Calculated properties

* K4EuGe2Se6 (#5): r2SCAN+rVV10 site moments (Eu) 6.86 μB